Computed values

[r²SCAN] α-quartz SiO2, nearest-neighbor B_Si–C_O pair, charge +1, C1 symmetry: interatomic distance d_B–O from the defect B, averaged over 2 adjacent O atoms = 1.337 Å, carbon–oxygen bond distance in the defect center = 1.278 Å, total magnetic moment (spin contribution) = 0 μ_B